{"compound": "Fe4 Pd5", "space_group": "I4/mmm, #139", "system": "(211) surface plane", "method": "r2SCAN", "surface energy σ [J/m^2]": 1.82}
{"compound": "Al2 Pb1 Te1", "space_group": "I-42d, #122", "system": "(100) surface plane", "method": "r2SCAN+rVV10", "surface energy σ [J/m^2]": 0.57}
{"compound": "N2 Si1 Ti3", "space_group": "P6_3/mmc, #194", "system": "(20-21) surface plane", "method": "r2SCAN", "surface energy σ [J/m^2]": 1.81}
{"compound": "S3 Sc4 Tl1", "space_group": "P6_3/mmc, #194", "system": "(10-11) surface plane", "method": "r2SCAN", "surface energy σ [J/m^2]": 0.97}
{"compound": "P2H", "space_group": "C2/m", "system": "(20-1) surface", "method": "r2SCAN+rVV10", "surface energy σ [J/m^2]": 0.16}
{"compound": "FePt2", "space_group": "I4/mmm", "system": "(102) surface", "method": "r2SCAN", "surface energy σ [J/m^2]": 1.96}
{"compound": "Ba3 In4 O9", "space_group": "R32, #155", "system": "(02-27) surface plane", "method": "r2SCAN+rVV10", "surface energy σ [J/m^2]": 1.14}
{"compound": "Cu2ZnIn2S5", "space_group": "C222", "system": "(510) surface", "method": "r2SCAN+rVV10", "surface energy σ [J/m^2]": 0.71}
{"compound": "As7 Rh12 Sr2", "space_group": "P-6, #174", "system": "(11-20) surface plane", "method": "r2SCAN", "surface energy σ [J/m^2]": 1.42}
{"compound": "Er3 Ni6 Sn5", "space_group": "Immm, #71", "system": "(012) surface plane, treated as non-magnetic", "method": "r2SCAN", "surface energy σ [J/m^2]": 1.12}
{"compound": "Ga2 Mg1 Te4", "space_group": "I-4, #82", "system": "(100) surface plane", "method": "r2SCAN+rVV10", "surface energy σ [J/m^2]": 0.54}
{"compound": "double perovskite Sr2InNbO6", "space_group": "P2_1/c, #14", "system": "(010) surface plane", "method": "r2SCAN", "surface energy σ [J/m^2]": 1.28}
{"compound": "LiGaGe2Te6", "space_group": "Cc", "system": "(110) surface", "method": "r2SCAN", "surface energy σ [J/m^2]": 0.15}
{"compound": "Al5 Fe1 Ni1", "space_group": "Amm2, #38", "system": "(010) surface plane, treated as non-magnetic", "method": "r2SCAN", "surface energy σ [J/m^2]": 1.60}
{"compound": "PbCu2CdTe3S", "space_group": "Cm", "system": "(021) surface", "method": "r2SCAN+rVV10", "surface energy σ [J/m^2]": 0.39}
{"compound": "Nb2 Pt1 Te6", "space_group": "C2/m, #12", "system": "(20-1) surface plane", "method": "r2SCAN+D4", "surface energy σ [J/m^2]": 0.16}